DFT-PBEsol run on AlNbO4 (P21212), +1% biaxial strain in the (100) plane, other dimensions held finished: static permittivity = 54.0 [experimental value: unstrained AlNbO4 (C2/m): static permittivity = 12 (ceramic, microwave frequency)]
optB88-vdW run on Hg₂ZnSb₂ (P3m1) finished: density of states within about 0.2 eV of the Fermi level = 0.356 states/eV per atom
MS-B86bl run on Co₅Ga₄Al (P4/mmm), -1.5% uniaxial deformation along [110] (remark: doubtful: the average over energy may be far from the value at the Fermi level itself, and can even change the other way) finished: density of states within about 0.2 eV of the Fermi level = 0.553 states/eV per atom
PET-OMat-S (machine-learned potential) run on InGaSe2 (R-3m) finished: volume = 24.4 Å³ per atom
r2SCAN+SOC run on Ti₃Si₅Ge (C2) finished: energy of formation = -0.48 eV per atom
DFT-HSE06 run on HgInGa4Se8 (P-42m), +1% biaxial strain in the (001) plane, other dimensions held finished: theoretical band gap = 0.00 eV
DFT-r2SCAN run on wolframite-type GaTaO4 (P2/c), +2% biaxial strain in the (001) plane (remark: doubtful) finished: hole mass (harmonic mean over directions) = 1.638 m_e
DFT-HSE06 run on BaTi₂AlO₆ (Cm), [001] axis strained by +2%, remaining dimensions unchanged finished: largest spin moment on one atom = 0.884 μB
evGW@r2SCAN run on MgZnO₂ (I4̄2d) finished: theoretical band gap = 5.10 eV [experimental value: Mg0.5Zn0.5O (alloy): band gap = 4.5 eV (film, metastable solid solution)]
LAK run on La₂P (I4/mmm) finished: density of states within about 0.2 eV of the Fermi level = 1.126 states/eV per atom
N12 run on W2AlC (P63/mmc) finished: density of states within about 0.2 eV of the Fermi level = 0.597 states/eV per atom
HSE12s run on ZnCoTe2 (P-4m2) finished: net moment = 0.00 μB per atom